Simulation summary

At the HSE06 level, triclinic Cu7Sn4ReSe4S8 (P1) shows a calculated bandgap of 0.00 eV.
According to r²SCAN, from the Fermi surface, rhombohedral UZrN2 (R-3m) has an average plasma frequency ωp of 4.31 eV.
According to HSE06, as a correction to r²SCAN, the (010) facet of monoclinic SrBiO3 (P2_1/c) (remark: about 0.4 eV less on a face of like energy) has an EA (HSE06) of 3.98 eV and an ionisation energy calculated with HSE06 of 5.18 eV.
According to r²SCAN+U, Sr16Cr7VSb8O48 (I4/m) has a mass per unit volume of 6.02 g/cc and a decomposition energy ΔEd (compound minus competing phases) of 7 meV atom⁻¹.
At the r2SCAN level, hexagonal Y5Sb3 (P6_3/mcm) shows a mass per unit volume of 6.08 g/cc, a decomposition energy ΔEd (compound minus competing phases) of -17 meV atom⁻¹, a cohesive energy of 4.62 eV/atom and a DOS at EF of 0.61 per eV per atom.
At the r2SCAN level, tulameenite (FePt2Cu) shows a volume per atom of 13.7 A^3/atom.
At the r2SCAN level, the (170) surface of SmMgCo (Cmcm) shows a γ_surf of 1.03 J m-2.
At the r2SCAN level, hexagonal TlMo3S3 (P6_3/m) shows a formation energy from the elements of -0.68 eV/atom.
At the HSE06 level, orthorhombic Lu2Te3 (Fddd) shows a calculated bandgap of 1.23 eV.
According to r2SCAN, a dilute solid solution of vanadium in orthorhombic Ta3W (Immm) has a vanadium heat of solution of 0.11 eV, a dissolution energy of vanadium at saturation of 0.37 eV and a V impurity relaxation volume Ω_rel of -1.1 Å³.
At the r²SCAN+rVV10 level, the (100) surface of K2CuP (Cmcm) shows an ionization energy of 1.56 eV.
According to r²SCAN+rVV10, rhombohedral ordered Ba0.5Sr0.5O (R-3m) has a K0 of 87 GPa.
According to the study of a defect (r²SCAN, against HSE06's band edges), the hydrogen interstitial (H(i)) in pretulite (ScPO4) has a defect formation energy E_f (EF at midgap, most favorable chemical potentials) of 1.64 eV.
At the r²SCAN+rVV10 level, monoclinic CuCrP2Se6 (C2) shows an energy of exfoliation of 17.6 meV/Å^2 and an exfoliation energy per unit area without the van der Waals term of 3.4 meV/Å^2.
According to r2SCAN, triclinic ordered Hf0.875Zr0.125O2 (P-1) has a mass per unit volume of 9.55 g/cc, a decomposition energy ΔEd (compound minus competing phases) of 0 meV atom⁻¹ and a cohesive energy of 7.78 eV/atom.
According to LDA, the (112) surface of Lu2Ni2Al (Immm) (no spin) has a γ_surf of 1.61 J m-2.
At the r2SCAN level, triclinic Ba12Ru3MoO28 (P1) shows a formation energy from the elements of -2.13 eV/atom.
According to r2SCAN, Sm2O2Te (I4/mmm) has a high-frequency dielectric constant ε∞ (r2SCAN) of 6.33.
According to r2SCAN, monoclinic Sc5SnTe5 (C2/m) has a formation energy from the elements of -1.29 eV/atom.
At the r2SCAN level, LiCaGaF6 (P-31c) shows a K0 of 71 GPa.
According to r²SCAN+rVV10, the (11-20) facet of hexagonal Zr5Sn3C (P6_3/mcm) has a γ_surf of 1.76 J m-2.
According to r²SCAN+rVV10, monoclinic K2Hg2NiBr8 (C2/m) has a volume per atom of 29.2 A^3/atom.
According to G₀W₀@r²SCAN, orthorhombic Na2PdSe2 (Cmc2_1) (start: r²SCAN) has a minimum direct G0W0 band gap (r2SCAN starting point) of 2.30 eV and a direct QP gap minus fundamental QP gap (G_0W_0 from r2SCAN) of 0.53 eV.
At the r2SCAN level, the (131) facet of orthorhombic CoPt5 (Cmmm) (slab: large) shows an E_ads(H) from r2SCAN of -0.57 eV, an adsorption energy of CO calculated with the r²SCAN functional of -1.868 eV and a r2SCAN adsorption energy of H relative to that of CO of 1.30 eV.